First-principles data

SrRh2Al2 (P4/nmm), (100) surface, 4.3 Å film by PBEsol -> electronic DOS in a window of about ±0.2 eV centered on the Fermi energy 0.695 states/eV per atom
Ru5Pt4 (I4/mmm), (001) surface, 3.8 Å film by LDA (remark: doubtful: it includes the strain energy of another functional's geometry) -> γ_surf 3.21 J m-2
HfZrV2S8 (#12) by PBEsol+DMFT -> largest screened d-shell local moment in the paramagnetic phase 0.874 Bohr magnetons, maximum equal-time d-shell moment 1.891 Bohr magnetons, mass enhancement factor 1.708
Hf6NO (#148), neutral vacant Hf site, 32-atom cell, from the pure elements by OFR2 (remark: doubtful: it includes the strain energy of another functional's geometry) -> energy of formation 3.60 eV
Sc3Rh2Ag (110) (#123), 6.8 Å film by PBEsol -> γ_surf 1.51 J m-2
TiRuGe (#62), Ge-site As, 1 in 8 by optB88-vdW (remark: doubtful: it includes the strain energy of another functional's geometry) -> substitutional energy -0.46 eV
Ti2HgBr4 (#12) by r2SCAN -> wavenumber of the lowest-lying optical phonon at the Brillouin zone centre (negative if imaginary) 10.02 cm-1
Sr3Pd2Sn3 (#12) by HSE12s -> calculated band gap 0.00 eV
Sr3In4Ge2 (110) (#12), 12.9 Å film by PET-OMat-S (machine-learned potential) -> γ_surf 0.57 J m-2
SrAuP (#119), neutral antisite P on the Au sublattice, 30-atom cell, from the pure elements by PBEsol -> energy of formation 0.58 eV
YRuIn3 (#221), Ru-site Co, 1 in 6 by SOGGA -> electronic DOS in a window of about ±0.4 eV centered on the Fermi energy 0.479 states/eV per atom
Zr10FeSb5 (C2), neutral Zr vacancy (15-fold site), 32-atom cell, from the pure elements by HSE06 (remark: doubtful: it includes the strain energy of another functional's geometry) -> energy of formation 2.47 eV
CaMg2Cu4 (I4/mcm), (100) surface, 7.7 Å film by HISS (remark: doubtful: it includes the strain energy of another functional's geometry) -> γ_surf 0.95 J m-2
CaF2 (Fm-3m), Nb substituting for Ca, 12.5% Nb by PBEsol (remark: doubtful: a missing or small moment may come from starting with too little spin, or none) -> net μ_spin per cell 1 Bohr magnetons, largest local magnetic moment (spin contribution) 0.656 Bohr magnetons
SnZrCl6 (#148), neutral antisite Sn on the Zr sublattice, 32-atom cell by LDA -> calculated largest gap near EF 1.510 eV, calculated ε(lowest unoccupied) − ε(highest occupied) 1.510 eV
Ge3Te4 (#166), sheet, 2 layers by rVV10 (remark: doubtful) -> cleaving energy 0.49 J m-2
Cs2PtSSe (#44), Cs-site Rb, 6.25% Rb by HSE06 -> lattice parameter a 3.758 angstrom, unit-cell parameter b 10.60 angstrom, lattice parameter c 7.730 angstrom, mean dopant–neighbour distance over the 17 closest atoms 3.950 angstrom, change in average atomic volume -0.500 %
Ba2Bi (I4/mmm), (100) surface, 7.8 Å film by WC -> electronic DOS in a window of about ±0.2 eV centered on the Fermi energy 0.650 states/eV per atom
Mg8In (#139), neutral vacant Mg site (next to 2 In and 10 Mg), 27-atom cell, Mg-rich by PBEsol -> energy of formation 0.87 eV
K2NaIrCl6 (I4/m), neutral H interstitial, 30-atom cell by HSE06 -> calculated ε(lowest unoccupied) − ε(highest occupied) 1.946 eV, net μ_spin per cell 1 Bohr magnetons, largest local magnetic moment (spin contribution) 0.626 Bohr magnetons
In3Se4 (R-3m), Hf substituting for In (6-fold site), 1 in 12 by r2SCAN (remark: doubtful: it includes the strain energy of another functional's geometry) -> substitutional energy -0.92 eV
Nb6CP2 (#12), neutral vacant Nb site (14-fold site), 27-atom cell by r2SCAN-L -> electronic DOS in a window of about ±0.4 eV centered on the Fermi energy 0.496 states/eV per atom
CsKIn2Pb2 (#99), neutral antisite Cs on the K sublattice, 24-atom cell by r2SCAN+rVV10 (remark: doubtful) -> electronic DOS in a window of about ±0.4 eV centered on the Fermi energy 0.182 states/eV per atom
CdZn3S3Te (#156), Cd-site Cu (next to 1 S and 3 Te), 1 in 6 by r2SCAN+SOC (remark: doubtful: it includes the strain energy of another functional's geometry) -> substitutional energy -0.15 eV